Calculated properties

formula; symmetry; case; theory; remark; result
nickel boride (NiB4); R-3m; -; r²SCAN+SOC; -; density of electronic states g(E) within roughly 0.4 eV on either side of the Fermi level 0.164 states/eV per atom
Sr2NiCu; R3m; -; PBEsol; -; density of electronic states g(E) within roughly 0.4 eV on either side of the Fermi level 0.692 states/eV per atom
Nb2Mn3Pt intermetallic; R-3m; neutral point defect Mn_Nb, 24-atom cell; PBEsol; -; "density of electronic states g(E) within roughly 0.4 eV on either side of the Fermi level 1.145 states/eV per atom; spin polarization near EF 0.66 %; net spin magnetic moment per cell 2.664 μB; max. atomic spin moment ms 3.062 μB"
NbW2S3Te3; Cm; neutral point defect V_W (10-fold site), 27-atom cell; rVV10; -; density of electronic states g(E) within roughly 0.4 eV on either side of the Fermi level 0.487 states/eV per atom
Co2AgAl2 intermetallic; R3m; point defect Ga_Al (next to 3 Ag, 6 Al and 3 Co), 1 in 14; SOGGA; doubtful: the result may owe much to the strain of another method's geometry; "density of electronic states g(E) within roughly 0.4 eV on either side of the Fermi level 0.928 states/eV per atom; spin polarization near EF -44.92 %; net spin magnetic moment per cell 12.76 μB"
SnSi3CGe3; Pm; point defect Bi_Ge (site 3 of 6), 1 in 12; PBEsol; -; density of electronic states g(E) within roughly 0.4 eV on either side of the Fermi level 0.121 states/eV per atom
Sr2Cu3Ga4Ge; P-4m2; Sn substituting for Ge, 1 in 4; PBEsol; -; density of electronic states g(E) within roughly 0.4 eV on either side of the Fermi level 0.392 states/eV per atom
NiAgCu2In2 intermetallic; P3m1; point defect Cd_Ag, 1 in 6; r²SCAN; -; density of electronic states g(E) within roughly 0.4 eV on either side of the Fermi level 0.322 states/eV per atom
copper silicide (Cu3Si2); R-3m; neutral point defect V_Cu (next to 6 Cu and 6 Si), 35-atom cell; r²SCAN; -; density of electronic states g(E) within roughly 0.4 eV on either side of the Fermi level 0.291 states/eV per atom
lanthanum thorium platinum silicide (LaThPt4Si4); C2/m; -; r²SCAN+rVV10; -; density of electronic states g(E) within roughly 0.4 eV on either side of the Fermi level 0.519 states/eV per atom
Al2AsSb; R-3m; -; r²SCAN+SOC; -; density of electronic states g(E) within roughly 0.4 eV on either side of the Fermi level 0.329 states/eV per atom
inverse spinel NiCo2O4; Imma; -; r²SCAN; -; "density of electronic states g(E) within roughly 0.4 eV on either side of the Fermi level 0.391 states/eV per atom; spin polarization near EF 32.16 %; max. atomic spin moment ms 2.388 μB"
In3PSb2; P-3m1; point defect Ge_P, 1 in 4; PBEsol; -; density of electronic states g(E) within roughly 0.4 eV on either side of the Fermi level 0.508 states/eV per atom
ScHf3Zn8; P3m1; neutral C interstitial, 36-atom cell; PBEsol; -; density of electronic states g(E) within roughly 0.4 eV on either side of the Fermi level 0.743 states/eV per atom
zirconium titanium germanide (ZrTiGe); I4/mmm; -; r²SCAN-L; -; density of electronic states g(E) within roughly 0.4 eV on either side of the Fermi level 0.992 states/eV per atom
hafnium indium nitride (Hf6In2N); P-3m1; -; r²SCAN+D3(BJ); -; density of electronic states g(E) within roughly 0.4 eV on either side of the Fermi level 0.765 states/eV per atom
AgCu8Se6; R-3; Te substituting for Se, 1 in 12; LDA; -; density of electronic states g(E) within roughly 0.4 eV on either side of the Fermi level 0.528 states/eV per atom
Sc4Ru3Pd; P4/mmm; neutral Ru vacancy (site 2 of 3), 32-atom cell; HSE06; -; density of electronic states g(E) within roughly 0.4 eV on either side of the Fermi level 0.364 states/eV per atom
TiTaWMo intermetallic; F-43m; neutral point defect Mo_W, 32-atom cell; r²SCAN-L; -; density of electronic states g(E) within roughly 0.4 eV on either side of the Fermi level 1.226 states/eV per atom
Sn2Si6C2Ge5P; P1; close pair; PBEsol; -; density of electronic states g(E) within roughly 0.4 eV on either side of the Fermi level 0.177 states/eV per atom
1T-NbSe2; P-3m1; point defect Ni_Nb, 1 in 9; r²SCAN; -; density of electronic states g(E) within roughly 0.4 eV on either side of the Fermi level 0.503 states/eV per atom
TiRuIrSn intermetallic; I-4m2; neutral point defect Ru_Ti, 32-atom cell; HSE06; -; density of electronic states g(E) within roughly 0.4 eV on either side of the Fermi level 0.212 states/eV per atom
HfZr6In intermetallic; P-6m2; point defect Ta_Zr (site 1 of 2), 16.7% Ta; LDA; -; density of electronic states g(E) within roughly 0.4 eV on either side of the Fermi level 1.087 states/eV per atom
rubidium copper hafnium telluride (Rb2Cu2HfTe4); C2/m; point defect As_Te (3-fold site), 4.17% As; SOGGA; -; density of electronic states g(E) within roughly 0.4 eV on either side of the Fermi level 0.175 states/eV per atom
zirconium cobalt silicide (Zr3CoSi3); C2/m; point defect Ta_Zr (7-fold site), 1 in 18; HSE06; -; density of electronic states g(E) within roughly 0.4 eV on either side of the Fermi level 0.374 states/eV per atom
Mg5Zn intermetallic; Pmmm; -; OFR2; -; density of electronic states g(E) within roughly 0.4 eV on either side of the Fermi level 0.389 states/eV per atom
Sb8Te3; C2/m; neutral point defect V_Sb (site 2 of 4), 33-atom cell; HSE06+D3(BJ); -; density of electronic states g(E) within roughly 0.4 eV on either side of the Fermi level 0.240 states/eV per atom
SrAu3Zn2; P6/mmm; -; r²SCAN+SOC; -; density of electronic states g(E) within roughly 0.4 eV on either side of the Fermi level 0.384 states/eV per atom
Co2FeAl; Fm-3m; Pt substituting for Co, 1 in 16; LDA; doubtful; "density of electronic states g(E) within roughly 0.4 eV on either side of the Fermi level 0.713 states/eV per atom; spin polarization near EF -41.87 %"
Pd3Au intermetallic; I4/mmm; neutral point defect Au_Pd (site 1 of 2), 32-atom cell; r²SCAN; -; density of electronic states g(E) within roughly 0.4 eV on either side of the Fermi level 1.313 states/eV per atom
WMoIrAg intermetallic; Pmm2; neutral point defect W_Ag (next to 4 Ag, 6 Mo and 2 W), 32-atom cell; HSE06; -; density of electronic states g(E) within roughly 0.4 eV on either side of the Fermi level 0.557 states/eV per atom
Ti3W3Al2C4; P3m1; Mo substituting for Ti (site 3 of 3), 16.7% Mo; r²SCAN; -; density of electronic states g(E) within roughly 0.4 eV on either side of the Fermi level 0.471 states/eV per atom